DFT results

ωB97M-V/SMD//B3LYP-D4 gives the fourth transition state in the aqueous cleavage of the Si-N bond of Si(NH2)F2-NHSiH3 (a cluster model of silicon nitride) by acid hydrolysis with H3O⁺ (3 further explicit waters, etchant at 1 mol/L, associative path; at this point: Si-O forms) a Si-N Wiberg bond order (bond to the leaving group) of 0.48, an intrinsic atomic orbital charge on the central Si of 1.93 e, an intrinsic atomic orbital charge on the leaving N of -0.93 e and a Si-O Wiberg bond order (forming bond) of 0.08.